Calculated properties

Q: What does r2SCAN+rVV10 give for one Co atom on free-standing graphene with a 21.8° tilt boundary of pentagons and heptagons (remark: not checked against measurements; assumes that the spin changes freely)?
A: The barrier to pass through the sheet from where it lands is 3.93 eV.

Task: estimate the rev-vdW-DF2 on r2SCAN+rVV10 geometries result for a single Ag adatom on suspended graphene with one C vacancy, biaxially stretched by 2% (remark: not checked against measurements).
Answer: barrier to pass through the sheet from where it lands 2.35 eV

Q: What does rev-vdW-DF2 on r2SCAN+rVV10 geometries give for one Y adatom on free-standing monolayer 1H-MoS₂ with a 21.8° pentagon-heptagon tilt boundary containing S-S bonds (remark: not checked against measurements; assumes that the spin changes freely; leaving the opening costs more)?
A: The barrier to pass through the sheet from where it lands is 1.12 eV.

Q: What does HSE06+rVV10 on r2SCAN+rVV10 geometries give for one Mn adatom on unsupported monolayer graphene bearing a divacancy in the 555-777 configuration (remark: not checked against measurements; a lower path may be missing; assumes that the spin changes freely)?
A: The barrier to pass through the sheet from where it lands is 4.07 eV.

Q: What does r2SCAN+rVV10 give for Fe adatom on free-standing graphene with a F-passivated six-atom pore (one ring missing), one F on each of the 6 rim atoms (remark: not checked against measurements; a trap on the path costs more to leave; assumes that the spin changes freely)?
A: The barrier to pass through the sheet from where it lands is 0.74 eV.

Q: What does r2SCAN+rVV10 give for one Ru atom on free-standing monolayer 1H-MoS2 with a vacancy of one Mo and all its six S neighbours (remark: not checked against measurements; the empty opening is metastable; the atom falls into the opening, which then holds it; leaving the opening costs more)?
A: The barrier to pass through the sheet from where it lands is 0.00 eV.

Task: estimate the r2SCAN+rVV10 result for an isolated Cu atom on suspended single-layer h-BN containing a V_B, strained 6% biaxially in tension (remark: not checked against measurements; leaving the opening costs more).
Answer: barrier to pass through the sheet from where it lands 0.22 eV

Task: estimate the RPBE on r2SCAN+rVV10 geometries result for single Fe atom on freestanding pristine monolayer 1H-WSe₂ (remark: not checked against measurements; the saddle is unconfirmed; assumes that the spin changes freely).
Answer: barrier to pass through the sheet from where it lands 0.88 eV

Q: What does r2SCAN+rVV10 give for lone Cd atom on a substrate-free h-BN monolayer with a four-atom hole left by taking out one N and its three nearest neighbours (remark: not checked against measurements; the atom falls into the opening, which then holds it; leaving the opening costs more)?
A: The barrier to pass through the sheet from where it lands is 0.00 eV.

Task: estimate the r2SCAN+rVV10 result for 1H-MoS₂ monolayer, free-standing, with one top-side S point vacancy and one K atom (remark: not checked against measurements).
Answer: barrier to pass through the sheet from where it lands (from above) 10.03 eV and barrier to pass through the sheet from where it lands (from below) 9.71 eV

Q: What does r2SCAN+rVV10 give for single K atom on freestanding 1T-HfS₂ monolayer with one S vacancy in the top S layer (remark: not checked against measurements)?
A: The barrier to pass through the sheet from where it lands (from above) is 4.65 eV and the barrier to pass through the sheet from where it lands (from below) is 4.60 eV.

Task: estimate the r2SCAN+rVV10 result for single Mo atom on unsupported 1H-phase WS₂ monolayer with a W vacancy and three of the S atoms bonded to it also missing, cut from the upper face (remark: not checked against measurements; the top is a crossing of two electronic states; assumes that the spin changes freely; leaving the opening costs more).
Answer: barrier to pass through the sheet from where it lands (from above) 0.15 eV, barrier to pass through the sheet from where it lands (from below) 0.85 eV and barrier to pass through the sheet from its deepest site 0.86 eV